crystal	space group	case	theory	ρ$_{0}$ × λ (∥ c) [10⁻¹⁶ Ω m²]
CuAuIn$_{4}$	#123	-	DFT-r2SCAN	11.28
AuB4	R-3m	-	DFT-PBEsol	13.04
SrPt$_{2}$ZnAl	#119	-	DFT-r2SCAN	14.86
Sr2Ag	I4/mmm	on the lattice of Ba2Ag	DFT-PBEsol	16.07
Ti$_{2}$TaMo$_{3}$	#99	-	DFT-PBEsol	15.36
NiAl$_{4}$	#166	-	BEEF-vdW	7.435
MgAu$_{3}$In$_{2}$	#164	-	DFT-r2SCAN	9.243
Ta$_{2}$Mo	#123	-	DFT-r2SCAN	12.76
ordered Zr$_{0.5}$Ti$_{0.5}$C	#123	-	DFT-r2SCAN	26.62
BaAgGaGe2	I-4m2	-	DFT-r2SCAN	37.96
LaPtGe2Si	I4mm	-	DFT-PBEsol	38.86
NbTi$_{2}$InB	#123	-	DFT-r2SCAN	12.21
Ru$_{2}$Ga$_{3}$	#139	cell parameters taken from Ru$_{2}$Al$_{3}$	DFT-r2SCAN	19.95
Y2HfP3	I4/mmm	-	DFT-r2SCAN	20.47
hexagonal MgB$_{2}$	-	-	DFT-r2SCAN	10.76
SrAl	#166	-	DFT-r2SCAN	100.1
LaCuNiGe2	I-4m2	on the lattice of LaCuAuGe2	DFT-PBEsol	10.53
NbRh2	P63/mmc	-	DFT-r2SCAN	6.481
HfZr3P2	I4mm	on the lattice of HfTi3P2	DFT-r2SCAN	14.45
Mo2Ge3	I4/mmm	-	DFT-r2SCAN	14.65
TiNbP$_{2}$	#164	cell parameters taken from TiWP$_{2}$	DFT-PBEsol	10.07
Ca2Pt3Cu	R-3m	-	DFT-r2SCAN	15.53
Mg$_{3}$RhCu$_{2}$	#123	-	DFT-r2SCAN	9.927
GaZn$_{5}$	#164	cell parameters taken from GaAl$_{5}$	DFT-r2SCAN	6.495